[DFT (r2SCAN)] ordered Sn0.4Si0.2Ge0.4 (space group R3m), at a pressure of 2 GPa: relative change in volume ΔV/V_0 = -3.167 %
[PET-OMAD-S (machine-learned potential)] Al3NPAs (space group P3m1) (remark: without LO-TO splitting): highest Γ-point phonon frequency = 666 cm^-1
[PET-OMat-S (machine-learned potential)] ordered Ga0.75Al0.25P0.25Sb0.75 (space group Cm), biaxial ε_∥ = -2%, (010) plane (remark: without LO-TO splitting): highest Γ-point phonon frequency = 395 cm^-1
[PET-OMat-S (machine-learned potential)] MgSc2Co2 (space group Immm), at a pressure of 1.5 GPa: lowest optical phonon frequency at Γ (imaginary shown as negative) = 126.9 cm^-1
[DFT-PBEsol] Ti4AuCu (space group P4/mmm): electronic DOS in a window of about ±0.2 eV centered on the Fermi energy = 0.586 states/eV per atom, Voigt–Reuss–Hill shear modulus = 53.85 GPa, aggregate Young's modulus Y (VRH) = 143.5 GPa, elastic tensor component C11 = 212.8 GPa, elastic tensor component C12 = 78.01 GPa, elastic tensor component C13 = 131.5 GPa
[DFT-PBEsol] OsB2 (space group P63/mmc): elastic tensor component C33 = 910.4 GPa, elastic tensor component C44 = 226.5 GPa, ħω_p (directional average) = 3.879 eV, intraband plasma energy for polarisation parallel to the basal plane = 3.267 eV, free-carrier plasma energy in the c direction = 4.879 eV, ρ_0λ averaged over transport directions = 14.83 10⁻¹⁶ Ω m²
[PBE0] ordered Ta0.25Nb0.75NO (space group Cm): volume = 13.3 Å³ per atom
[optB88-vdW] Hf3Pt2SSe9 (space group P3m1), uniaxial strain ε = -1% along [1-100]: calculated lowest direct bandgap = 0.963 eV